Calculated properties

At the MACE-MPA-0 (machine-learned potential) level, RuCu3Al8 (C222) shows a GH of 44.83 GPa, a VRH Young's modulus of 119.4 GPa, a Poisson's ratio (Voigt–Reuss–Hill average) of 0.332, a longitudinal sound velocity vl (polycrystalline) of 6.198 km s⁻¹, an aggregate shear-wave velocity VS of 3.108 km s⁻¹ and an elastic Debye temperature θD of 419.6 K.